Computed values

According to r²SCAN, a tetragonal Fe2Pt(116) slab [#141] has a work function of 4.90 eV.
At the r²SCAN level, a cubic La3Ga(211) slab [#221] shows a work function of 2.85 eV.
At the r²SCAN level, the (001) surface of ScRuSn [I4/mmm] shows a work function of 4.02 eV.
According to r²SCAN, a hexagonal Ti2TaAlC2(10-10) slab [#194] has a work function of 3.91 eV.
According to r2SCAN+rVV10, the (001) surface of CaNb2Ir2 [I4/mmm] has a work function of 3.22 eV.
At the r²SCAN level, the (130) surface of Sc4GaS2 [Cmcm] shows a work function of 3.37 eV.
At the r²SCAN level, a monoclinic Ta3Nb2Ge4(110) slab [#14] shows a work function of 4.09 eV.
According to r²SCAN, an orthorhombic Mg2Co5B4(130) slab [#69] has a work function of 3.96 eV.